DFT results

We ran DFT (r2SCAN) on tetragonal Sr5Mg4In4 [I4/m] and found that its elastic constant (C11) is 33.7 GPa, its elastic constant (C12) is 27.3 GPa, its elastic constant (C13) is 24.6 GPa, its elastic constant (C33) is 51.3 GPa, its elastic constant (C44) is 23.3 GPa and its elastic constant (C66) is 20.4 GPa. We ran DFT (r2SCAN) on tetragonal Sr2Cu4AlGe3 [P-4m2] and found that its elastic constant (C11) is 148 GPa, its elastic constant (C12) is 24.0 GPa, its elastic constant (C13) is 60.5 GPa, its elastic constant (C33) is 122 GPa, its elastic constant (C44) is 53.3 GPa and its elastic constant (C66) is 37.8 GPa. We ran DFT (r2SCAN) on orthorhombic Sc3MgGa [Cmcm] and found that its elastic constant (C44) is 71.1 GPa, its elastic constant (C55) is 28.2 GPa and its elastic constant (C66) is 69.7 GPa. When orthorhombic BaCrO4 (barium chromate(VI)) [Pnma] is calculated with DFT (r2SCAN), the elastic constant (C11) is 91.8 GPa, the elastic constant (C12) is 47.9 GPa, the elastic constant (C13) is 39.4 GPa, the elastic constant (C22) is 73.6 GPa, the elastic constant (C23) is 26.5 GPa and the elastic constant (C33) is 107 GPa. When orthorhombic Sc4IrAl3 [Pmmm] is calculated with DFT (r2SCAN), the elastic constant (C11) is 117 GPa, the elastic constant (C12) is 84.9 GPa, the elastic constant (C13) is 94.3 GPa, the elastic constant (C22) is 189 GPa, the elastic constant (C23) is 4.9 GPa and the elastic constant (C33) is 208 GPa. When monoclinic Ba2ZnGa [P21/m] is calculated with DFT (r2SCAN), the elastic constant (C44) is 11.1 GPa, the elastic constant (C55) is 10.9 GPa, the elastic constant (C66) is 8.0 GPa, the elastic constant (C15) is 0.2 GPa, the elastic constant (C25) is -1.0 GPa and the elastic constant (C35) is 1.2 GPa. We ran DFT (r2SCAN) on tetragonal Fe2CoPd9 [P4/mmm] and found that its elastic constant (C11) is 236 GPa, its elastic constant (C12) is 162 GPa, its elastic constant (C13) is 154 GPa, its elastic constant (C33) is 243 GPa, its elastic constant (C44) is 90.6 GPa and its elastic constant (C66) is 96.6 GPa. We ran DFT (r2SCAN) on cubic La6Mg23Ir [Fm-3m] and found that its elastic constant (C11) is 58.1 GPa, its elastic constant (C12) is 29.7 GPa and its elastic constant (C44) is 27.1 GPa. When rhombohedral La2Rh3Au [R-3m] is calculated with DFT (r2SCAN), the elastic constant (C11) is 197 GPa, the elastic constant (C12) is 99.9 GPa, the elastic constant (C13) is 107 GPa, the elastic constant (C33) is 210 GPa, the elastic constant (C44) is 33.7 GPa and the elastic constant (C14) is 11.5 GPa. We ran DFT (r2SCAN) on monoclinic MgZn3S4 [Pm] and found that its elastic constant (C46) is 0.0 GPa. When orthorhombic La3CuO2S3 [Pnma] is calculated with DFT (r2SCAN), the elastic constant (C44) is 46.8 GPa, the elastic constant (C55) is 34.8 GPa and the elastic constant (C66) is 39.7 GPa. When NbNi4Cu [F-43m] is calculated with DFT (r2SCAN), the elastic constant (C11) is 335 GPa, the elastic constant (C12) is 167 GPa and the elastic constant (C44) is 120 GPa. When trigonal FeSn2(CN)6 [P-3] is calculated with r²SCAN+rVV10, the elastic constant (C11) is 58.7 GPa, the elastic constant (C12) is 10.0 GPa, the elastic constant (C13) is 15.9 GPa, the elastic constant (C33) is 24.6 GPa, the elastic constant (C44) is 25.4 GPa and the elastic constant (C14) is 14.7 GPa. We ran DFT (r2SCAN) on rhombohedral CaNb(BO3)2 [R-3] and found that its elastic constant (C15) is -9.0 GPa. We ran DFT (r2SCAN) on orthorhombic CoB (cobalt monoboride) [Cmcm] and found that its elastic constant (C11) is 411 GPa, its elastic constant (C12) is 200 GPa, its elastic constant (C13) is 231 GPa, its elastic constant (C22) is 561 GPa, its elastic constant (C23) is 201 GPa and its elastic constant (C33) is 482 GPa. When IrF4 [Fdd2] is calculated with DFT (r2SCAN), the elastic constant (C44) is 19.6 GPa, the elastic constant (C55) is 10.9 GPa and the elastic constant (C66) is 42.7 GPa. When tetragonal MgTa4Ru5 [P4/mmm] is calculated with DFT (r2SCAN), the elastic constant (C11) is 284 GPa, the elastic constant (C12) is 195 GPa, the elastic constant (C13) is 159 GPa, the elastic constant (C33) is 300 GPa, the elastic constant (C44) is 91.1 GPa and the elastic constant (C66) is 106 GPa. We ran DFT (r2SCAN) on monoclinic ZnSn2F6 [P21/c] and found that its elastic constant (C46) is 2.9 GPa. We ran DFT (r2SCAN) on schuetteite (trimercury dioxide sulfate) [P31] and found that its elastic constant (C11) is 136 GPa, its elastic constant (C12) is 95.2 GPa, its elastic constant (C13) is 30.9 GPa, its elastic constant (C33) is 45.3 GPa, its elastic constant (C44) is 8.3 GPa and its elastic constant (C14) is 0.7 GPa. We ran DFT (r2SCAN) on monoclinic Mg4Co2In5 [P2/m] and found that its elastic constant (C46) is 2.1 GPa. When CuAuSi2 [P2/m] is calculated with DFT (r2SCAN), the elastic constant (C44) is 66.3 GPa, the elastic constant (C55) is 55.9 GPa, the elastic constant (C66) is 26.7 GPa, the elastic constant (C15) is 20.2 GPa, the elastic constant (C25) is 21.8 GPa and the elastic constant (C35) is 60.9 GPa. We ran DFT (r2SCAN) on ScGaAl2O6 [C2/c] and found that its elastic constant (C11) is 275 GPa, its elastic constant (C12) is 106 GPa, its elastic constant (C13) is 133 GPa, its elastic constant (C22) is 275 GPa, its elastic constant (C23) is 141 GPa and its elastic constant (C33) is 359 GPa. We ran DFT (r2SCAN) on BaRuV2O8 [C2/m] and found that its elastic constant (C46) is -8.2 GPa. We ran DFT (r2SCAN) on orthorhombic CaLaPd10 [Pmmm] and found that its elastic constant (C44) is 44.7 GPa, its elastic constant (C55) is 50.6 GPa and its elastic constant (C66) is 50.7 GPa. We ran DFT (r2SCAN) on monoclinic KAlP4O12 [C2/m] and found that its elastic constant (C11) is 132 GPa, its elastic constant (C12) is 8.8 GPa, its elastic constant (C13) is 30.0 GPa, its elastic constant (C22) is 118 GPa, its elastic constant (C23) is 22.2 GPa and its elastic constant (C33) is 95.2 GPa. When La6BiSe5 [C2/m] is calculated with r²SCAN+rVV10, the elastic constant (C46) is 27.9 GPa. When SrMg2(AsO4)2 [P-1] is calculated with DFT (r2SCAN), the elastic constant (C11) is 185 GPa, the elastic constant (C12) is 52.7 GPa, the elastic constant (C13) is 52.2 GPa, the elastic constant (C22) is 62.3 GPa, the elastic constant (C23) is 47.3 GPa and the elastic constant (C33) is 136 GPa. We ran DFT (r2SCAN) on orthorhombic Fe3Ir13 [Amm2] and found that its elastic constant (C44) is 234 GPa, its elastic constant (C55) is 232 GPa and its elastic constant (C66) is 229 GPa. We ran DFT (r2SCAN) on ZrSnSb [P4/nmm] and found that its elastic constant (C11) is 166 GPa, its elastic constant (C12) is 71.4 GPa, its elastic constant (C13) is 46.4 GPa, its elastic constant (C33) is 181 GPa, its elastic constant (C44) is 43.6 GPa and its elastic constant (C66) is 96.4 GPa. When rhombohedral Y3Mg2TiS8 [R-3m] is calculated with DFT (r2SCAN), the elastic constant (C11) is 110 GPa, the elastic constant (C12) is 54.9 GPa, the elastic constant (C13) is 44.5 GPa, the elastic constant (C33) is 113 GPa, the elastic constant (C44) is 24.8 GPa and the elastic constant (C14) is 6.5 GPa. We ran r²SCAN+U on Ba5Cr3O13 [P21] and found that its elastic constant (C46) is 0.2 GPa. When triclinic AgTiO3 [P-1] is calculated with DFT (r2SCAN), the elastic constant (C44) is 42.7 GPa, the elastic constant (C55) is 56.4 GPa, the elastic constant (C66) is 41.1 GPa, the elastic constant (C14) is 17.4 GPa, the elastic constant (C15) is -4.1 GPa and the elastic constant (C16) is -13.6 GPa.